DFT results

With r2SCAN meta-GGA, we obtain for Y5Rh4In (P4/mmm) (remark: metallic, and in good metals electrons carry most of the heat) a bulk-to-shear modulus ratio of 2.92, a longitudinal acoustic velocity of 4.31 km/s, a vt of 2.09 km/s, a mean sound velocity vm of 2.35 km/s, a Debye temperature of 252 K and a lower limit of lattice thermal conductivity of 0.62 W/m-K.